First-principles data

When migration of oxygen in the plane of the coincidence interface between Al(111) and the Ti-terminated (111) face of TiN (domain-matched at 13:12 surface unit cells, 16.1° twist, TiN carrying strains of -1.7% and -1.7%) is calculated with DFT (r2SCAN) (remark: this method missed its lab check; an idealized interface), the ΔE<sub>seg</sub> (reference: most stable solute site in bulk Al, negative = segregation favored) is -0.44 eV.

We ran RPBE on H at the Σ5 (310)[001] symmetric tilt grain boundary in fcc Al (GB solute coverage = 0.99 atoms nm⁻²) (remark: the same calculation in r2SCAN missed its lab check) and found that its minimum segregation energy over all sites, relative to the most stable bulk Al site (negative if bound) is -0.28 eV.